Li3CaHf8Zr4N16 [#139] | r²SCAN | shear modulus G: 181 GPa | elastic modulus: 436 GPa
CaB4 [#127] | r²SCAN | shear modulus G: 121 GPa | elastic modulus: 286 GPa
Co3Sn2Ge [#191] | r²SCAN | shear modulus G: 62 GPa | elastic modulus: 158 GPa
Zr4CN3 [P3m1] | r²SCAN | shear modulus G: 168 GPa | elastic modulus: 411 GPa
CaIn2Se3 [P-3m1] | r²SCAN+rVV10 | shear modulus G: 23 GPa | elastic modulus: 60 GPa
RbB2PO6 [I-42d] | r²SCAN | shear modulus G: 66 GPa | elastic modulus: 157 GPa
MoNiB2 [#62] | r²SCAN | shear modulus G: 161 GPa | elastic modulus: 411 GPa
Ti4Ge2N7 [P-3m1] | r²SCAN | shear modulus G: 93 GPa | elastic modulus: 223 GPa
Ca3Mg2Hg3 [#193] | r²SCAN | shear modulus G: 21 GPa | elastic modulus: 52 GPa
GeO2 [#15] | r²SCAN | shear modulus G: 38 GPa | elastic modulus: 99 GPa; vs experimental value: GeO2 (amorphous): shear modulus 18 GPa; GeO2 (amorphous, glass): Young's modulus 43.3 GPa
Ni2Si [Pnma] | r²SCAN | shear modulus G: 72 GPa | elastic modulus: 195 GPa; vs experimental value: Young's modulus 160.88 GPa
Y2Si7O2 [#166] | r²SCAN | shear modulus G: 69 GPa | elastic modulus: 169 GPa